Simulation summary

## wurtzite zinc monosulfide, starting prototype: wurtzite
SevenNet-l3i5+D3(BJ) (machine-learned potential) results
formation energy: -0.87 eV per atom
experiment: ZnS (phase not stated): formation enthalpy -48.5 kcal/mol (298 K)

## Al₅GaP₆ in P31m, #157, under biaxial strain of +1.6% in the (0001) plane, other dimensions fixed
PBE results
energy relative to the unstrained cell: 6.568 meV/atom
mean in-plane stress, positive in tension: 3.045 GPa

## TiAu₂ in I4/mmm, #139
MACE-MPA-0 (machine-learned potential) results
lowest optical phonon at the zone centre (negative if imaginary): 113.9 cm⁻¹

## Ce₂FeAlO₆ in P4/mmm, #123
PBE results
volume: 11.0 Å³ per atom